When BeCd5Te6 (beryllium cadmium telluride) (space group P3m1) (under biaxial strain of +2.4% in the (11-20) plane) is calculated with TASK, the hole mass (harmonic mean over directions) is 0.373 m_e. We ran MS0 on Cd2Mg4S5Se (space group P3m1) (+3% shear strain between [11-20] and [0001]) and found that its hole mass (harmonic mean over directions) is 0.499 m_e. When Mg2HfO4 (space group C2/m) is calculated with LDA, the hole mass (harmonic mean over directions) is 0.833 m_e. We ran LDA on Sn3Si2GeN8 (space group Cm) (at 5 GPa) and found that its hole mass (harmonic mean over directions) is 0.709 m_e. When SiBr4 (silicon tetrabromide) (space group I-43m) (at p = 2 GPa) is calculated with r2SCAN+D3(BJ), the hole mass (harmonic mean over directions) is 1.110 m_e. When CdAl4Sb4Se (space group R3m) (-1.2% [11-20] uniaxial strain) is calculated with PBEsol, the hole mass (harmonic mean over directions) is 0.188 m_e, the energy relative to the unstrained cell is 0.973 meV/atom and the uniaxial stress, positive in tension is -0.871 GPa. When BaCaNH (space group P63mc) (-1.2% uniaxial strain along [0001]) is calculated with PBEsol, the hole mass (harmonic mean over directions) is 1.776 m_e, the energy relative to the unstrained cell is 0.710 meV/atom and the uniaxial stress, positive in tension is -0.906 GPa. When C4H6Cl10Si4 (space group P-1) (at p = 2 GPa) is calculated with r2SCAN+rVV10, the hole mass (harmonic mean over directions) is 1.772 m_e. We ran GAM on SnAt2 (space group P63mc) and found that its hole mass (harmonic mean over directions) is 0.479 m_e. When rock-salt sodium fluoride (under biaxial strain of +1.6% in the (001) plane) is calculated with PBEsol, the hole mass (harmonic mean over directions) is 2.380 m_e, the energy relative to the unstrained cell is 1.613 meV/atom and the mean in-plane stress, positive in tension is 1.681 GPa. When Ca3SiN3 (space group R-3) is calculated with SCAN, the hole mass (harmonic mean over directions) is 0.993 m_e. When AuAlS2 (gold aluminum sulfide) (space group I-42d) is calculated with LDA, the hole mass (harmonic mean over directions) is 0.409 m_e. We ran mTASK on SiO2 (silica) (space group P6222) (remark: doubtful) and found that its hole mass (harmonic mean over directions) is 2.753 m_e. When HfV2WO10 (hafnium vanadium tungsten oxide) (space group P4) (at p = 10 GPa) is calculated with AM05 (remark: doubtful), the hole mass (harmonic mean over directions) is 0.571 m_e. When Li5HF4 (space group R-3m) (ε_biax = +4.5% in the (0001) plane, all other strains zero) is calculated with PBEsol, the hole mass (harmonic mean over directions) is 1.558 m_e, the energy relative to the unstrained cell is 15.21 meV/atom and the mean in-plane stress, positive in tension is 6.141 GPa. We ran PBEsol on BaGa2Al2O7 (barium gallium aluminum oxide) (space group R32) (remark: doubtful) and found that its hole mass (harmonic mean over directions) is 5.549 m_e. When chalcopyrite zinc silicon phosphide (under biaxial strain of +1.6% in the (001) plane) is calculated with mBJ, the hole mass (harmonic mean over directions) is 0.364 m_e. Experimentally, unstrained ZnSiP2 (I-42d) has a hole mass of 0.4 m_e (300 K, Hall effect). We ran PBEsol+D3(BJ) on Bi2Se3 (bismuth selenide) (space group P31c) (under biaxial strain of -1% in the (10-10) plane) (remark: doubtful) and found that its hole mass (harmonic mean over directions) is 0.680 m_e. In the lab, unstrained Bi2Se3 (R-3m) shows a hole mass of 0.12 m_e. When intermetallic CsBaHgBi (space group F-43m) (lattice fixed to that of RbBaHgBi) is calculated with TM, the hole mass (harmonic mean over directions) is 0.284 m_e. When Y4C3 (yttrium carbide) (space group I-43d) (at p = 3 GPa) is calculated with r2SCAN, the hole mass (harmonic mean over directions) is 0.191 m_e. When Cu2CdSiSe4 (space group Pmn21) is calculated with r2SCAN, the hole mass (harmonic mean over directions) is 0.381 m_e and the median energy of the optical transitions is 4.829 eV. When Mg4Zn3O7 (space group R3m) is calculated with PBEsol, the hole mass (harmonic mean over directions) is 1.198 m_e. When K2BaTa2O7 (potassium barium tantalum oxide) (space group I4/mmm) (lattice fixed to that of K2SrTa2O7) is calculated with r2SCAN, the hole mass (harmonic mean over directions) is 1.598 m_e. When MgMnH6 (space group P312) is calculated with HSE06 (remark: not the ground state), the hole mass (harmonic mean over directions) is 0.785 m_e and the largest spin moment on one atom is 3.227 μB.